First-principles data

crystal & symmetry & case & method & remark & result \\
\hline
Si2CN4 & Aea2 & -1% biaxial strain in the (001) plane & GGA-PBE & doubtful & hole mass (harmonic mean over directions) 2.005 m_e \\
Hf2TiNb2N5 & I4mm & - & PET-OMAD-S (machine-learned potential) & without LO-TO splitting & top optical phonon 659 cm⁻¹ \\
ScInN2 & R-3m, no. 166 & -1% biaxial strain in the (0001) plane & GGA-PBE & without LO-TO splitting & top optical phonon 575 cm⁻¹ \\
W2MoO9 & Cmmm, no. 65 & -4.5% biaxial strain in the (001) plane, other dimensions held & HSE06@PBE & - & computed band gap 1.90 eV \\